DFT results

compound, symmetry, system, theory, remark, result, experiment
MgCdTe2(11-20) surface, R3m, slab thickness = 7.0 Å, DFT-PBE, -, theoretical lowest direct bandgap 1.853 eV, -
Ni2Ge, P63/mmc, -, MACE-MPA-0 (machine-learned potential), -, ΔEf -0.28 eV atom⁻¹, Ni2Ge (Pnma): formation enthalpy = -26.3 kcal/mol (298 K)
Pd2Te2SeS, P3m1, "I incorporated on the Se sublattice (site 2 of 2), sublattice concentration 1/6", DFT (LDA), doubtful: it includes the strain energy of another functional's geometry, substitution energy -0.05 eV, -
MnPtSeS3, -, free-standing 2D crystal, HSEsol, doubtful, ionization potential 6.51 eV, -